## Mo4SiCN2 (Pmm2)
PBEsol results
cell parameter a: 2.944 Å
lattice constant b: 5.851 Å
unit-cell parameter c: 5.189 Å
theoretical density: 8.395 g/cm^3
average nearest-neighbor distance: 2.204 Å